| Crystal | System | Theory | Remark | Result |
|---|---|---|---|---|
| bare Si(001)-2×1 | band of the Ge-Si stretch of SiH2 bonded to C and Ge (one mode per cell) at the reacting site after the step SiH3CH3(g) → SiH2CH3* + H* (at neighbouring atoms of two dimers in one row (bare Si and bare Ge)), 2.4 nm² supercell | PBEsol | not checked against measurements; the product may have lower forms | IR intensity per cell with the field normal to the surface 0.1 km/mol |
| β-Si3N4(0001) surface terminated with 6.0 NH2 and 6.0 NH per nm² | band of the rock of NH2 bonded to Si (the higher in wavenumber of 2 such; 5 modes per cell) at the reacting site after the step N-MoF5* + N2H4 → N-MoF4(NHNH2)* + HF (earlier: MoF6 binds at N-H and loses F as HF; one surface proton had also moved), 1.5 nm² supercell | PBEsol | not checked against measurements; the product may have lower forms; less sure, as it couples to atoms that were held; rough, from few k-points | IR band intensity per simulation cell (sum over both field directions parallel to the surface) 400 km/mol |
| (101)-oriented alpha-cristobalite SiO2 with 4.9 surface NH2 sites per nm² | band of the scissor of NH2 bonded to Hf and Si (mixed with the scissor of NH2 bonded to Si; 2 modes per cell) at the reacting site after the step N-H* + HfCl4 → N-HfCl3* + HCl, 1.6 nm² supercell | rev-vdW-DF2 | not checked against measurements; one of several forms of this termination; the product may have lower forms | IR intensity per cell with the field normal to the surface 9.0 km/mol |
| hydrogen-terminated Si-face 4H-SiC(0001) surface (one H on each surface Si) | band of the symmetric Si-C stretch of CH3 bonded to Si (one mode per cell) at the reacting site after the step Si-H* + SiMe3(NMe2) → Si-SiMe3* + HNMe2, 1.0 nm² supercell | rev-vdW-DF2 | not checked against measurements; the product may have lower forms | IR intensity per cell with the field normal to the surface 2.3 km/mol |
| hydroxylated α-Al2O3(0001), with 15.3 bridging OH per nm² | band of the Al-O stretch of OH bonded to two Al (mixed with the motion of the slab's own bonds; one mode per cell) at the reacting site after the step O-H* + SiMe3Cl → O-SiMe3* + HCl, 1.4 nm² cell | r²SCAN+rVV10 | not checked against measurements; the product may have lower forms; less sure, as it couples to atoms that were held | IR intensity per cell with the field normal to the surface 3.2 km/mol |
| pristine Ru(0001) slab | band of the bend of NH bonded to N and two Ru (the lower in wavenumber of 2 such; one mode per cell) at the reacting site after the step N2H4 → NHNH2* + H* (N2H4 dissociates at a bond to H), 1.0 nm² supercell | rev-vdW-DF2 | not checked against measurements; the product may have lower forms | IR intensity per cell with the field normal to the surface 0.0 km/mol |
| hydroxylated monoclinic HfO2(-111), with 2.3 terminal OH and 2.3 bridging OH per nm² | band of the bend of OH bonded to two Hf (the higher in wavenumber of 2 such; one mode per cell) at the reacting site after the step O-H* + O-HfCl3* → (O)2HfCl2* + HCl (earlier: HfCl4 binds at O-H and loses Cl as HCl), 1.3 nm² cell | PBEsol | not checked against measurements; the product may have lower forms | IR intensity per cell with the field normal to the surface 0.5 km/mol |
| clean Si0.75Ge0.25(001)-2×1 | band of the bend of SiH bonded to Ge and two Si (2 modes per cell) at the reacting site after the step Si2H6(g) → Si2H5* + H* (at the two atoms of one dimer (bare Si and bare Si)), 2.4 nm² supercell | PBEsol | not checked against measurements; the product may have lower forms | IR intensity per cell with the field normal to the surface 0.0 km/mol |
| Ge(100)-(2×1), with one OH and one H on each dimer, and every OH on the same side of the row | band of the antisymmetric N-C stretch of CH3 bonded to N (mixed with the skeletal bend at Hf bonded to three N and O; 3 modes per cell) at the reacting site after the step O-H* + Hf(NMe2)4 → O-Hf(NMe2)3* + HNMe2, 1.3 nm² cell | PBEsol | not checked against measurements; the product may have lower forms; rough, from few k-points | IR band intensity per simulation cell (sum over both field directions parallel to the surface) 96 km/mol |
| AlN(0001) with Al on-top site coverages θ(NH2) = 0.75 and θ(NH3) = 0.25 | band of the antisymmetric N-H stretch of weakly hydrogen-bonded NH2 bonded to Al (6 modes per cell), 1.0 nm² supercell | r²SCAN+rVV10 | not checked against measurements; the slab has an unscreened polarization field | IR intensity per cell with the field normal to the surface 0.8 km/mol |